Computed values

With harmonic transition-state theory on optB88-vdW//rev-vdW-DF2, we obtain for the C54-TiSi₂(111) surface step Si₃H₈(a) → SiH₃SiH₂SiH₂(a) + H(a) (Si-terminated, 4.4 CH₃CH(CH₃)O/nm² preadsorbed) (surface cell area 1.36 nm²) (remark: the same calculation in rev-vdW-DF2 missed its lab check on clean surfaces' barriers; the surface itself rearranges; the layer rearranges into a lower form than its reference; an adsorbed state may be short-lived; it may split as it lands; the layer has a lower arrangement that the search missed; the saddle has no imaginary mode on a rigid slab; counts from the reactant's rearranged layer; the top may be too high, as its layer is in a higher form than the reactant's; the search may have missed a lower arrangement of the layer; the barrier may be too low, as DFT didn't follow the whole path) a log10 of the forward rate constant in s⁻¹ (200 °C) of -14.1, a log10 of the forward rate constant in s⁻¹ (300 °C) of -10.1 and a log10 of the forward rate constant in s⁻¹ (400 °C) of -7.3.
Calculations on Sb on Ga's site in β-Ga2O3 (space group C2/m) (octahedral Ga site, charge +2) with r2SCAN + T-matrix (remark: not checked against measurements; the defect's scattering is probably a little low; a charged defect's resonance can depend on the cell's size) yield a lowest resonant phonon-scattering frequency (sharp or broad, from the scattering phase shifts) of 4.6 THz.
With HSE06 on r2SCAN geometries, we obtain for an O atom (bonded to 3 In and 1 Zn; 3.11 Å from the defect) at interstitial H (charge +1; as a hydroxyl; nearest metals In at 2.6 Å, Ga at 2.7 Å, In at 2.7 Å, In at 2.9 Å and In at 3.0 Å) in amorphous mixed oxide of indium, gallium and zinc in the atomic proportions 3:1:1 (remark: such values missed their lab check; a learned potential made the glass) a quadrupole coupling C_Q of ¹⁷O of 2.25 MHz.
Calculations on Pt on Si's site next to S on Si's site in diamond cubic Si (space group Fd-3m) (charge -1, spin 1/2, about Cs symmetry, nucleus: S with 2 Si at 2.20 Å and 1 Pt at 2.40 Å, part of the defect, 2.4 Å from the atom with the most spin) with HSE06 (remark: this charge is never the stable one; the isotropic part lacks core polarization) yield a principal ³³S hyperfine value (smallest in size) of -8.34 MHz, a principal ³³S hyperfine value (middle in size) of -9.50 MHz and a principal ³³S hyperfine value (largest in size) of -12.5 MHz.
With LAK on r2SCAN geometries, we obtain for crystalline GaAs (F-43m) containing 6.25 Sn_As impurities per hundred As sites (1.4×10²¹ cm⁻³) (without spin-orbit coupling, periodic arrangement of neutral dopant atoms, undoped bulk r2SCAN cell dimensions) (remark: the same calculation in HSE06 missed its lab check) a rise of the absorption edge (undoped host with as many holes in rigid bands) of 0.627 eV, an optical effective mass (undoped host with as many holes in rigid bands) of 0.453 m_e and a unscreened plasma energy (undoped host with as many holes in rigid bands) of 2.05 eV.
Calculations on a gain peak (mostly the O-H stretch of weakly hydrogen-bonded OH bonded to Si; the higher in wavenumber of 2 such) in the infrared difference spectrum (after less before, reacting groups only, field normal to the surface, 20 cm-1 line width) of the step O-MoCl4* + SiH4 → O-MoHCl3* + SiH3Cl (earlier: MoCl5 binds at O-H and loses Cl as HCl) on α-cristobalite SiO2(101) with 4.9 single silanols per nm² (1.6 nm² cell) with r2SCAN+rVV10 (remark: not checked against measurements; noisy force constants; the product may have lower forms) yield an infrared intensity gained (per cell, as that of one line of the same height) of 110 km/mol.
With r2SCAN+rVV10 with HSE06 band edges, we obtain for the Asᵢ defect in Mg₃CdTe₄ (space group P-43m, no. 215) (atomically ordered alloy) (remark: a lower state may be missing; a charge may not be stable) a zero phonon line (hole capture at charge 0) of 1.38 eV and a relaxation energy (hole capture at charge 0) of 1.17 eV.
Calculations on Ir growth on Ir(100) by thermal ALD with alternating (EtCp)Ir(cod) and CH₃OH pulses (doses: 10 Pa for 2 s then 100 Pa for 10 s, with 5 s purges, cod: 1,5-cyclooctadiene) with a mean-field microkinetic model on optB88-vdW//rev-vdW-DF2 (worse than guessing on published processes) (remark: this model missed its lab check; the model has no sink for the precursor's carbon, so any that stays limits growth; no growth of Ir, with solid C favoured; that may be false, as this functional puts deposition too far uphill) yield a net Ir growth per cycle (100 °C) of 0.00 atoms/nm², a net Ir growth per cycle (200 °C) of 0.00 atoms/nm², a net Ir growth per cycle (300 °C) of 0.00 atoms/nm² and a net Ir growth per cycle (400 °C) of 0.00 atoms/nm².
Calculations on decohesion at a (100) layer of phosphorus atoms substituting for iron in Fe (space group Im-3m, no. 229) (phosphorus sheet concentration 3.22/nm², equivalent to 1 in every 4 primitive planar cells, neutral supercell, split at an interlayer distance of 1.39 Å) with PBEsol (remark: not checked against measurements) yield a change in the rigid work of separation per P atom (from the pure crystal's) of -1.04 eV, a peak traction (in rigid separation) of 37.6 GPa and a relative change in the peak traction (from the pure crystal's) of -8.2 %.
Calculations on As on Se's site in free-standing monolayer 1T-HfSe2 with r2SCAN+rVV10 with spin–orbit coupling (remark: such values missed their lab check) yield a transition level above valence band (+1/-1) of -0.19 eV, a transition level below conduction band (+1/-1) of 0.98 eV and a transition level relative to the vacuum level (+1/-1) of -5.91 eV.
With ωB97X-D3(BJ), we obtain for the gas-phase abstraction Ti(CH3)2Cp2 + O → Ti(CH2)(CH3)Cp2 + OH a Hirshfeld charge on the Ti in the first product of 0.31 e, a O-H distance (new bond in the second product) of 0.98 Å, a O-H Mayer bond order (new bond in the second product) of 0.99 and a Hirshfeld charge on the O in the second product of -0.17 e.
Calculations on a 2D PbSnSSe sheet with the SnS prototype structure, Sn and Se on the upper face and Pb and S on the lower face (polar input structure, geometry optimized) with PBEsol (remark: not checked against measurements; it has no polar well) yield a lattice constant along the armchair axis of 4.204 Å, a lattice constant along the zigzag axis of 4.204 Å, a thickness between its outer atomic planes of 2.76 Å, a polar displacement of the metals along the armchair axis of 0.000 Å and an electrostatic potential step (vacuum above minus below) of -0.638 V.